Calculated properties

At the r2SCAN+rVV10 level, the reaction Si-C + HF → Si-F + H-C of one molecule with one Si-C bond in H-free amorphous silicon oxycarbide with 9 at.% C (Si₄₂C₁₀O₆₄ model) (at one 1.97 Å bond picked for a low transition state, with the attacked Si bonded to 2 O and 2 C, and the leaving C to 4 Si at angles of 84°, 104° and 129° to the bond, at the transition state) (remark: the glass is a bond-switching model) shows a Bader charge on Si at the site of attack of 3.02 e, an atoms-in-molecules (AIM) net charge of the leaving carbon of -2.55 e, a Bader charge of the molecule-derived F of -0.78 e and a q_Bader(transferred H) of 0.56 e.
According to r2SCAN+rVV10, the reaction Si-CH3 + H2O → Si-OH + CH4 of one molecule with one Si-CH3 bond in porous organosilica glass (SiCOH) with Me/Si = 2/3 (simulation cell: Si₂₇C₁₈O₄₅H₅₄) (at one 1.84 Å bond picked as typical, with the attacked Si bonded to 3 O and 1 C, and the leaving C to 3 H and 1 Si at angles of 111°, 111° and 112° to the bond, before the molecule comes) (remark: the glass is a bond-switching model) has a Bader charge on Si at the site of attack of 3.17 e and an atoms-in-molecules (AIM) net charge of the leaving carbon of -0.77 e.
At the r2SCAN+rVV10 level, the reaction Si-O + H2O → Si-OH + H-O of one molecule with one Si-O bond in x = 1.75 composition of a-SiOₓ modeled by Si₄₀O₇₀ (at one 1.63 Å bond picked as typical, with the attacked Si bonded to 4 O, and the leaving O to 2 Si at an angle of 139° to the bond, with the molecule beside it, before it reacts) (remark: the glass is a bond-switching model) shows a Bader charge on Si at the site of attack of 3.26 e, an atoms-in-molecules (AIM) net charge of the leaving oxygen of -1.63 e, a Bader charge of the molecule-derived O of -1.24 e and a q_Bader(transferred H) of 0.62 e.
According to r2SCAN+rVV10, the reaction Si-O + HF → Si-F + H-O of one molecule with one Si-O bond in organosilicate glass (SiCOH) with CH3/Si = 1 (Si₂₂C₂₂O₃₃H₆₆ model) (at one 1.64 Å bond picked for a low transition state, with the attacked Si bonded to 2 O and 2 C, and the leaving O to 2 Si at an angle of 137° to the bond, before the molecule comes) (remark: the glass is a bond-switching model) has a Bader charge on Si at the site of attack of 3.04 e and an atoms-in-molecules (AIM) net charge of the leaving oxygen of -1.64 e.
At the r2SCAN+rVV10 level, the reaction Si-O + NH3 → Si-NH2 + H-O of one molecule with one Si-O bond in OSG network (SiCOH) of composition Si₃₀C₁₀O₅₅H₃₀ with a third as many CH3 groups as silicon atoms (at one 1.6 Å bond picked as typical, with the attacked Si bonded to 4 O, and the leaving O to 2 Si at an angle of 153° to the bond, with the molecule beside it, before it reacts) (remark: the glass is a bond-switching model) shows a Bader charge on Si at the site of attack of 3.26 e, an atoms-in-molecules (AIM) net charge of the leaving oxygen of -1.64 e, a Bader charge of the molecule-derived N of -1.40 e and a q_Bader(transferred H) of 0.47 e.
At the r2SCAN+rVV10 level, the reaction Si-O + HF → Si-F + H-O of one molecule with one Si-O bond in Al₂SiO₅ glass (at one 1.64 Å bond picked as typical, with the attacked Si bonded to 4 O, and the leaving O to 1 Si and 1 Al at an angle of 129° to the bond, before the molecule comes) (remark: a learned potential made the glass) shows a Bader charge on Si at the site of attack of 3.25 e and an atoms-in-molecules (AIM) net charge of the leaving oxygen of -1.64 e.
According to r2SCAN+rVV10, the reaction Si-H + H2O → Si-OH + H2 of one molecule with one Si-H bond in a-SiC:H with 42 at.% H (modeled as Si₄₀C₄₄H₆₀) (at one 1.48 Å bond picked as typical, with the attacked Si bonded to H at 1.48, C at 1.85, C at 1.87 and C at 1.89 Å, and the leaving H to 1 Si, at the transition state) (remark: the glass is a bond-switching model) has a Bader charge on Si at the site of attack of 2.83 e, an atoms-in-molecules (AIM) net charge of the leaving hydrogen of -0.64 e, a Bader charge of the molecule-derived O of -1.35 e and a q_Bader(transferred H) of 0.56 e.
At the r2SCAN+rVV10 level, the reaction Si-H + HBr → Si-Br + H2 of one molecule with one Si-H bond in amorphous Si₃₆N₂₂C₂₈H₅₄ (SiCN:H, [H] = 39 at.%) (at one 1.5 Å bond picked as typical, with the attacked Si bonded to 1 H, 1 N and 2 C, and the leaving H to 1 Si, with the molecule beside it, before it reacts) (remark: the glass is a bond-switching model) shows a Bader charge on Si at the site of attack of 2.77 e, an atoms-in-molecules (AIM) net charge of the leaving hydrogen of -0.67 e, a Bader charge of the molecule-derived Br of -0.22 e and a q_Bader(transferred H) of 0.19 e.